aqueous [Sc(H2PO4)2(H2O)4]⁺ ion, octahedral, singlet, ligand bound by 2 phosphoryl O, protonated at phosphoryl O ×4; ligand, in any protonation state: phosphate; B3LYP-D4/C-PCM with no outer waters; O-H bond length of the most positive H: 0.972 Å; zero-point energy: 455.4 kJ/mol; coordination number of Sc: 6
[Pt(C6H5N3)(OH)4(H2O)] in water, octahedral, singlet, ligand bound by 1 ring N, protonated at ring N; ligand, in any protonation state: benzotriazole; B3LYP-D4/C-PCM with no outer waters; O-H bond length of the most positive H: 0.975 Å; zero-point energy: 495.2 kJ/mol; coordination number of Pt: 6
aqueous [Pb(CH2N5)2(H2O)3], roughly square pyramidal, singlet, ligand bound by 2 ring N; ligand, in any protonation state: 5-aminotetrazolate; B3LYP-D4/C-PCM with no outer waters; O-H bond length of the most positive H: 0.970 Å; zero-point energy: 472.8 kJ/mol; coordination number of Pb: 5
[Ti(C5H7O2)2(H2O)2]²⁺(aq), octahedral, singlet, ligand bound by 4 carbonyl O; ligand, in any protonation state: acetylacetonate; B3LYP-D4/C-PCM with no outer waters; O-H bond length of the most positive H: 0.973 Å; zero-point energy: 718.1 kJ/mol; coordination number of Ti: 6